Calculated properties

formula; space group; system; theory; result
Al₂Ta₃Ti₃C₄; P3̄m1; -; PBEsol; lowest optical phonon frequency at Γ (imaginary shown as negative) 59.21 cm^-1
MgAgAs-type SnAuSc; -; under uniaxial strain of -1.5% in the [001] direction; PBE; lowest optical phonon frequency at Γ (imaginary shown as negative) 145.5 cm^-1
K2ClBr; R-3m; -; PBEsol; "lowest optical phonon frequency at Γ (imaginary shown as negative) 84.94 cm^-1; average ε∞ 2.508; n_avg (long-wavelength limit, mean over directions) 1.584; refractive index difference ne − no -0.003"
MgZnO2; P3m1; +2% biaxial strain in the (0001) plane; PBE; "lowest optical phonon frequency at Γ (imaginary shown as negative) 136.8 cm^-1; average ε∞ 3.825"